DFT results

With HSE06 on r²SCAN geometries, we obtain for an O atom (bonded to 2 In and 2 Zn; 3.53 Å from the defect) at an O vacancy (charge 0; the missing O was bonded to 2 In, 1 Ga and 1 Zn; nearest metals Ga at 1.4 Å, In at 2.0 Å, Zn at 2.5 Å, In at 2.7 Å and Zn at 3.2 Å) in InGaZnO4 (amorphous) (remark: such values missed their lab check; a learned potential made the glass) an oxygen-17 quadrupolar coupling C_Q of -3.47 MHz.
With LAK on r²SCAN geometries, we obtain for an O atom (bonded to 2 In and 2 Zn at 2.03 to 2.12 Å) in non-crystalline In–Ga–Zn oxide with [In]:[Ga]:[Zn] = 1:1:2 (melt-quench model no. 6, without defects) (remark: such values missed their lab check; a learned potential made the glass) an oxygen-17 quadrupolar coupling C_Q of -2.95 MHz.
Calculations on an O atom (bonded to 2 In and 1 Zn; 3.77 Å from the defect) at interstitial H (charge -1; as a hydroxyl; nearest metals Zn at 2.3 Å, In at 2.6 Å, In at 2.7 Å, In at 3.0 Å and In at 3.0 Å) in non-crystalline In–Ga–Zn oxide with [In]:[Ga]:[Zn] = 2:1:1 with HSE06 on r²SCAN geometries (remark: such values missed their lab check; a learned potential made the glass; it may ionize in a larger cell; metals trap two of the electrons, and in HSE06 such forms are almost never as stable as charge +1) yield an oxygen-17 quadrupolar coupling C_Q of 4.97 MHz.
Calculations on an O atom (bonded to 4 Zn; 2.59 Å from the defect) at interstitial H (charge -1; as a hydroxyl; nearest metals Zn at 2.4 Å, Zn at 2.4 Å, Zn at 2.6 Å, Zn at 2.8 Å and Zn at 2.9 Å) in amorphous ternary oxide containing indium and zinc in a mole ratio of 1 to 5 with LAK on r²SCAN geometries (remark: such values missed their lab check; a learned potential made the glass; it may ionize in a larger cell; metals trap two of the electrons, and in HSE06 such forms are almost never as stable as charge +1; includes a lasting rearrangement of the glass) yield an oxygen-17 quadrupolar coupling C_Q of 2.59 MHz.